DFT results

With LDA, we obtain for AgAl intermetallic [P-6m2, No. 187] an electronic density of states near the Fermi level (within about 0.2 eV) of 0.263 states/eV per atom and an average v_F of 9.805 10⁵ m/s.
With PBE, we obtain for CsCl-type TiFe (remark: without LO-TO splitting) a top zone-centre optical mode of 243 cm-1.